First-principles data

When Ga3AlB2N6 (P-6m2) is calculated with vdW-DF-cx (remark: doubtful: it includes the strain energy of another functional's geometry), the formation enthalpy is -0.24 eV atom⁻¹.
When TiZn (R-3m) is calculated with AM05, the formation enthalpy is -0.03 eV atom⁻¹.
We ran r2SCAN on Sr3HfPb2O9 (Cmmm) and found that its formation enthalpy is -2.47 eV atom⁻¹.
We ran PBEsol on CuGaSeTe (Cm) and found that its formation enthalpy is -0.16 eV atom⁻¹.
We ran PBE on CoNi3Cu2Sn6 (P-3m1) and found that its formation enthalpy is -0.05 eV atom⁻¹.
When GaB5N4P2 (P3m1) is calculated with PBE+D3(BJ), the formation enthalpy is -0.11 eV atom⁻¹.
When SrTiNi2As2 (R3m) is calculated with PBEsol, the formation enthalpy is -0.71 eV atom⁻¹.
When ZrSSe (P3m1) is calculated with PBE+D3(BJ), the formation enthalpy is -1.50 eV atom⁻¹.
We ran PBE on tetragonal BaFe2As2 (I4/mmm) and found that its formation enthalpy is -0.56 eV atom⁻¹.
When WVS2Se2 (P-6m2) is calculated with PBE+D3(BJ), the formation enthalpy is -0.81 eV atom⁻¹.
We ran PBE on Ba2SrSn3O9 (P-3m1) and found that its formation enthalpy is -2.17 eV atom⁻¹.
We ran PET-MAD-S 1.6 (machine-learned potential) on In4Ga4P5As3 (P1) and found that its formation enthalpy is -0.41 eV atom⁻¹.
When OsFe2Pt (P4/mmm) is calculated with PBE (remark: doubtful: it includes the strain energy of another functional's geometry), the formation enthalpy is 0.04 eV atom⁻¹.
We ran PET-OMAD-S (machine-learned potential) on BiNbC2 (P6_3mc) (remark: doubtful: it includes the strain energy of another functional's geometry) and found that its formation enthalpy is 0.85 eV atom⁻¹.
We ran PBE on orthorhombic perovskite LaScO3 and found that its formation enthalpy is -3.54 eV atom⁻¹.
When zinc-blende ZnS is calculated with MACE-MPA-0+D3(BJ) (machine-learned potential), the formation enthalpy is -0.87 eV atom⁻¹. Experiment gives it a formation enthalpy of -205.98 kJ/mol (sphalerite, 298.15 K).
When In3P2As (C222) is calculated with PBEsol+D3, the formation enthalpy is -0.20 eV atom⁻¹.
We ran PBE+D3(BJ) on NaH2N (P4_2/ncm) and found that its formation enthalpy is -0.42 eV atom⁻¹. In experiments on NaH2N (Fddd), the formation enthalpy is -123.8 kJ/mol (298.15 K).
When TiMoSTe3 (P3m1) is calculated with PBE+D2 (remark: doubtful: it includes the strain energy of another functional's geometry), the formation enthalpy is -0.58 eV atom⁻¹.
We ran optB88-vdW on 1T-HfSe2 and found that its formation enthalpy is -1.38 eV atom⁻¹.
When a two-dimensional (2D) nanosheet of AlGaMgS4 is calculated with optB88-vdW, the formation enthalpy is -1.03 eV atom⁻¹.
When NaSnClBr2 (P4/mmm) is calculated with LDA (remark: doubtful: it includes the strain energy of another functional's geometry), the formation enthalpy is -1.16 eV atom⁻¹.
When L12-ordered Fe3Pd is calculated with r2SCAN+rVV10 (remark: doubtful: it includes the strain energy of another functional's geometry), the formation enthalpy is 0.03 eV atom⁻¹.
When Nb4CN3 (P-3m1) is calculated with PBE (remark: doubtful: it includes the strain energy of another functional's geometry), the formation enthalpy is -1.07 eV atom⁻¹.
When Cd3SSe2 (Cm) is calculated with PBE, the formation enthalpy is -0.62 eV atom⁻¹.
When Ga4Se3S (P3m1) is calculated with PET-OMat-S+D3(BJ) (machine-learned potential), the formation enthalpy is -0.59 eV atom⁻¹.
When SnPtS4 (P-3m1) is calculated with rev-vdW-DF2, the formation enthalpy is -0.49 eV atom⁻¹.
We ran PBEsol on SnSiO4 (P2) and found that its formation enthalpy is -2.07 eV atom⁻¹.
We ran PBE on Fe8Co5Pd3 (Cmm2) and found that its formation enthalpy is 0.01 eV atom⁻¹.
When Ge3C (P3m1) is calculated with PBEsol, the formation enthalpy is 0.54 eV atom⁻¹.
When L21 ScAg2In is calculated with PET-MAD-S 1.6 (machine-learned potential), the formation enthalpy is -0.33 eV atom⁻¹.
When GaInAl2N4 (P2/m) is calculated with LDA, the formation enthalpy is -1.00 eV atom⁻¹.